DFT results

bare amorphous InGaZnO4, Cl atom (bonded to Zn, and to In of the surface) of intact adsorbed ZnCl2, coverage 0.86 per nm²; r²SCAN ΔSCF on r²SCAN+rVV10 geometries (remark: not checked against measurements; one small patch, and a learned potential made the glass); core-level Cl 2p3/2 binding-energy shift (relative to Cl bonded to Zn in gaseous ZnCl2): -1.50 eV; initial-state part of the Cl 2p3/2 shift (relative to Cl bonded to Zn in gaseous ZnCl2): 0.19 eV; final-state (screening) part of the Cl 2p3/2 shift (relative to Cl bonded to Zn in gaseous ZnCl2): -1.69 eV
SiO2(101) (α-cristobalite, single SiOH: 4.9 nm⁻²), O atom (in Cl3H2HfO3Zr; bonded to H, Zr and Hf) of the adsorbed product of the step Zr-O-H* + HfCl4 → Zr-O-HfCl3* + HCl (earlier: ZrCl4 binds at O-H and loses Cl as HCl, then H2O replaces the grafted group's Cl with OH, releasing HCl (three times)), coverage 0.61 per nm²; r²SCAN ΔSCF on r²SCAN+rVV10 geometries (remark: not checked against measurements; the product may have lower forms); core-level O 1s binding-energy shift (relative to O bonded to 2 H in gaseous H2O): -1.42 eV; initial-state part of the O 1s shift (relative to O bonded to 2 H in gaseous H2O): 1.29 eV; final-state (screening) part of the O 1s shift (relative to O bonded to 2 H in gaseous H2O): -2.71 eV